Crystal  Symmetry  Functional  Result
Mg3AsClI2  Pm  PBEsol  Hill-averaged shear modulus G<sub>H</sub> 7.00 GPa; E<sub>Hill</sub> 18.90 GPa; highest phonon frequency at q = 0 for the cell used in the calculation 344.5 cm^-1; Voigt-Reuss-Hill Poisson ratio ν<sub>VRH</sub> 0.350; longitudinal acoustic velocity (polycrystalline average) 3.074 km/s; transverse sound velocity v<sub>t</sub> of the polycrystalline aggregate 1.477 km/s
In2Al2As3Sb  Cm  SevenNet-l3i5 (machine-learned potential)  Hill-averaged shear modulus G<sub>H</sub> 22.64 GPa; E<sub>Hill</sub> 59.61 GPa; Voigt-Reuss-Hill Poisson ratio ν<sub>VRH</sub> 0.317; H<sub>V</sub> (empirical estimate) 3.418 GPa; longitudinal acoustic velocity (polycrystalline average) 4.262 km/s; transverse sound velocity v<sub>t</sub> of the polycrystalline aggregate 2.208 km/s